Formula	System	Method	Remark	Result
hydroxylated w-ZnO(0001) with a bridging OH coverage of 5.6 nm⁻²	surface O atom (bonded to H and Zn, and to Cl of the adsorbate; 0.6 Å above the adsorbate-free surface's top heavy atom) beside intact adsorbed Cl2, surface coverage 0.92 nm⁻²	r2SCAN ΔSCF on r2SCAN+rVV10 geometries	its lab check passed, but had no case like this; the slab has an unscreened polarization field; partly dissociated, with a bond stretched by over 18%; the slab's own field lowers the top's lines by roughly 0.2 eV against the substrate's; at best metastable, as a reacted form is lower; a bond of the surface opens; less sure, as electrons probably drifted into a level that the hole pulls down	core-level O 1s binding energy (from the vacuum level of the adsorbate-free surface, calibrated to one measured line) 535.63 eV; core-level O 1s binding-energy shift (relative to the substrate's own line) 2.36 eV
antipolar orthorhombic (Pbca) HfO2 with Y on 12.5% of the cation sites, Ti on 6.25% of the cation sites and compensating vacancies on 3.12% of the O sites	stress-free, one quasi-random Hf26Y4Ti2O62 cell	DFT-PBEsol	not checked against measurements; the polar phase is strongly distorted	energy relative to the polar Pca21 phase -8.4 meV per formula unit
Si(100)-(2×1), with one F on each dimer atom	etch step (*O)(*Si)(*SiF)SiF + HF(g) → (*O)(*Si)SiF2 + *SiHF (HF breaking the Si-Si dimer bond; O inserted in one of its back bonds), 1.18 nm² cell	r2SCAN+rVV10	not checked against measurements	adsorption energy before reaction (negative if bound) -0.47 eV
gallium(III) nitride	(Zn_Ga + Va_Ga) complex, charge -1, spin 3/2, about C1 symmetry, nucleus: N with 3 Ga at 1.93 Å, 3.6 Å from the atom with the most spin	DD-PBE0 on HSE06 geometries	-	isotropic ¹⁴N hyperfine coupling a 10.8 MHz; axial ¹⁴N hyperfine coupling b (A∥ = a + 2b) 12.2 MHz; quadrupole coupling eQVzz/h of ¹⁴N 3.84 MHz; net spin on the atom (in its Voronoi cell) 0.798 electrons